Simulation summary

α-cristobalite SiO2(101) with 4.9 single silanols per nm², band of the bend of CH bonded to two C and Hf (the 5th highest in wavenumber of 5 such; 3 modes per cell) at the reacting site before the step O-Hf(C5H5)(OH)2* + H2O → O-Hf(OH)3* + CpH (earlier: HfCp(NMe2)3 binds at O-H and loses NMe2 as HNMe2, then H2O replaces the grafted group's NMe2 with OH, releasing HNMe2 (twice)), 1.6 nm² cell / r2SCAN+rVV10 (remark: such values missed their lab check in r2SCAN+rVV10) / lowest harmonic frequency in the band 809 1/cm / highest harmonic frequency in the band 825 1/cm